DFT results

The (100) facet of tetragonal ordered Sn0.5Si0.5O2 (space group I-4, #82) (5.3 Å thick film) was studied in PBE+D3(BJ) (remark: doubtful: it includes the strain energy of another functional's geometry), where its specific surface energy equals 0.69 J/m².
Germanium on the arsenic site in tetragonal AlAsIn2P2 (space group I-4m2, #119) (1 out of 5) was studied in DFT-r2SCAN, where its computed maximum gap around the Fermi energy equals 1.268 eV and its computed E_LUMO − E_HOMO equals 0.000 eV.